First-principles data

We ran r²SCAN on Ce2 O12 P3 Rb1 (R3̄c) and found that its NN P–O separation is 1.54 angstrom, its NN Ce–O separation is 2.23 angstrom and its NN Rb–O separation is 3.00 angstrom.